Computed values

| formula | symmetry | functional | result |
|---|---|---|---|
| orthorhombic Gd3TaO7 | No. 63 | DFT (r2SCAN) | C11 291 GPa; C12 95.0 GPa; C13 123 GPa; C22 208 GPa; C23 63.8 GPa; C33 299 GPa |
| triclinic ordered SnSe1.5S0.5 | No. 2 | r2SCAN+rVV10 | in-plane electron mass 0.32 mₑ; density of states effective mass for electrons 0.64 mₑ; effective conduction band density of states (300 K) 1.3e+19 per cm³; energy separation to the next conduction band 0.01 eV; effective mass (holes) 1.0 mₑ; in-plane mh* 1.0 mₑ |
| orthorhombic TlOBr | No. 59 | r2SCAN+rVV10 | a-axis electron effective mass 0.18 mₑ; electron effective mass along the c axis 0.23 mₑ; conduction-band effective mass along b 0.24 mₑ |
| monoclinic NiTeO4 | No. 10 | r2SCAN+U+rVV10 | B/G ratio 1.54; compressional wave velocity 4.81 km s⁻¹; sound velocity vT (shear mode) 2.84 km s⁻¹; Debye sound velocity vD 3.14 km s⁻¹; T_Debye 410 K; minimum lattice contribution to the thermal conductivity 1.1 W m⁻¹ K⁻¹ |
| monoclinic C12H9BrO | No. 9 | r2SCAN+rVV10 | absolute value of the nuclear quadrupole coupling constant of bromine 552 MHz; max. NQR freq. (Br) 276 MHz |
| monoclinic C14H20N4S | No. 4 | r2SCAN+rVV10 | average volume per atom 8.8 A^3/atom |
| rhombohedral CuInO3 | No. 160 | DFT (r2SCAN) | ΔEf -1.15 eV/atom |
| rhombohedral Pu4ZrO10 | No. 166 | DFT (r2SCAN) | total magnetic moment per atom 0.00 Bohr magnetons per atom |